DFT (PBEsol) predicts that Cd incorporated on the In sublattice in β-W-type Nb3In (1 in 8) has an a-axis length of 5.254 Å, a doped-site bond distance d_avg, averaged over the 12 nearest neighbours of 2.938 Å and a lattice volume change on a per-atom basis of -0.167 %.
DFT-LDA predicts that TlGaSeTe (#186) (remark: doubtful) has a density of states within about 0.2 eV of the Fermi energy of 0.123 states/eV per atom.
DFT (PBEsol) predicts that ordered CdS0.1Se0.9 (#1) has an a-axis length of 4.283 Å, a lattice parameter b of 7.419 Å and a unit cell dimension c of 17.64 Å.
DFT (PBEsol) gives a neutral N vacancy (site 2 of 3) in Al2B3N5 (#5) (30-atom cell) a net μ_spin per cell of 1 μ_B and a maximum atom-resolved spin moment of 0.073 μ_B.